DFT results

rev-vdW-DF2 gives the reaction ZrCp2Cl2* + Al(CH3)2* → ZrCp2Cl* + Al(CH3)2Cl* on Al-terminated D023-ZrAl3(110) (remark: this method puts whole depositions too far uphill) an energy of reaction with all species adsorbed separately of -0.56 eV.
r2SCAN+rVV10 on r2SCAN geometries predicts that one impact of a neutral 25 eV O atom on bare monoclinic HfO2(-111) (incident along the normal, on a line that passes 0.80 Å from O 1.2 Å below the top and 1.59 Å from Hf 1.2 Å below the top, slab at 0 K) (remark: not checked against measurements; one trajectory, not a mean) has an irreversible energy change: relaxed slab with the O and all ejecta at rest, over the untouched slab and the free projectile of -1.99 eV.
r2SCAN+rVV10 predicts that a C atom (in CH3; bonded to 3 H, and to Si of the surface) of reacted SiMe3Cl (split into C2H6ClSi (on C and Si) and CH3 (on Si)) on clean 4H-SiC (11-20) (at a coverage of 0.93/nm²) (remark: other products may be lower) has a distance from C to its nearest bonded H neighbour of 1.09 angstrom, a longest C–H bond of 1.10 angstrom, a r(C_ads–Si_surf) of 1.88 angstrom and a height above the topmost non-hydrogen atom of the adsorbate-free surface of 1.7 angstrom.
GGA-PBEsol gives the band of the symmetric Mo-Cl stretch of Cl bonded to Mo (one mode per cell) at the reacting site after the step N-H* + MoCl5 → N-MoCl4* + HCl on β-Si3N4(0001) with surface densities of 6.0 nm⁻² for NH2 and 6.0 nm⁻² for NH (lateral cell size 1.5 nm²) (remark: not checked against measurements; other bonds also changed, which the equation doesn't show; the product may have lower forms; less sure, as it couples to atoms that were held) an IIR per cell (E ⊥ surface) of 2.8 km/mol.
r²SCAN gives a Zn atom (bonded to 4 O; 3.58 Å from the defect) at an O vacancy holding two H (charge 0; as two H on metals; the missing O was bonded to 2 Ga and 1 Zn; nearest metals Ga at 1.7 Å, Ga at 2.9 Å, Ga at 3.1 Å, Zn at 3.6 Å and Ga at 3.7 Å) in amorphous Ga-Zn mixed oxide with a molar Ga-to-Zn ratio of 1:1 (remark: not checked against measurements; a learned potential made the glass; includes a lasting rearrangement of the glass; with the core hole its sign may differ) an initial-state ΔBE(Zn 1s) vs. the Zn mean in the defect-free film of -0.49 eV and a change in the atom's initial-state Zn 1s binding energy on introducing the defect of -0.13 eV.
BEEF-vdW on rev-vdW-DF2 geometries predicts that an ordered monolayer of the phosphonic acid C6H7O3P (R-PO(OH)2 → RPO3H* + H*, R = phenyl, H* on a surface anion) on uncoated wurtzite-phase ZnO (10-10) (2.98 × 10¹⁴ molecules/cm², 1 per cell) (remark: this kind of calculation missed its lab check; such changes were mostly too negative) has a WF shift vs. uncoated substrate (flat-band vacuum-level step) of -0.60 eV.
HSE06-D3(BJ)//r2SCAN+rVV10 gives the etch step *Y + *OH + HF(g) + HF(g) → *Y-F + HF(g) + H2O(g) (HF turning OH into H2O, with a second HF as the proton's relay) on hydroxylated bixbyite Y2O3(111), with 3.1 bridging OH per nm² (lateral cell area of 1.94 nm²) (remark: not checked against measurements; the product is barely a minimum) a reaction energy from the separated reactants to the adsorbed products, before desorption of -2.44 eV and a desorption energy (E_des) of both product molecules of 1.84 eV.
HSE06 on r2SCAN geometries predicts that an O atom (bonded to 2 In, 1 Ga and 1 Zn; 3.54 Å from the defect) at interstitial H (charge -1; as H on metal; nearest metals Zn at 1.7 Å, In at 1.9 Å, Zn at 2.9 Å, Zn at 3.4 Å and Ga at 3.5 Å) in amorphous multicomponent oxide with In, Ga and Zn cations in a mole ratio of 2:1:3 (remark: such values missed their lab check; a learned potential made the glass; usually not the lowest form at this charge; includes a lasting rearrangement of the glass) has a C_Q(¹⁷O) of -1.59 MHz.